Simulation summary

Mo2Te2SeS, free-standing 2D crystal / PET-OMat-S (machine-learned potential) / mixing energy relative to isostructural Mo2SeS3 and Mo2Te3Se sheets 1.674 meV atom⁻¹